r2SCAN gives N_P-P_In in zinc-blende InP (charge 0, atom: P with 3 P at 2.26 Å, part of the defect) a Bader charge of P (ground state) of 0.12 e and a change in the Bader charge of P (from the perfect crystal) of 0.94 e.

r2SCAN predicts that an extra P atom in amorphous Zr41Si11N48 (relaxed from the largest voids, mean over sites) (remark: a learned potential made the glass) has a Bader charge of P (at rest) of -1.14 e, a Bader volume of P (at rest) of 23.3 Å³, a magnetic moment of P (at rest) of 0 μB and a distance from P to its nearest atom (at rest) of 2.17 Å.

r2SCAN gives Si_Ga-V_Ga in zinc-blende GaP (No. 216) (charge -2, atom: P with 1 Si at 2.22 Å and 2 Ga at 2.36 Å, 2.2 Å from the defect) a Bader charge of P (ground state) of -0.96 e and a change in the Bader charge of P (from the perfect crystal) of -0.16 e.

r2SCAN predicts that migration of the P interstitial in RhSi (No. 62) (at the highest saddle point of the 3D migration path, P with 4 Si and 6 Rh neighbors and host Si off-site, while at the energy minimum P displaces one Si and sits on its site) has a Bader charge of P of -0.69 e and a Bader volume of P of 12.4 Å³.